Simulation summary

formula & space group & case & method & average volume per atom [A^3/atom] \\
\hline
TiIrSi2 & P21/m & +2% biaxial strain in the (001) plane & PBEsol & 14.2 \\
MoTaS4 & P-6m2 & -2% equibiaxial strain in (0001) & PBE+D3(BJ) & 17.4 \\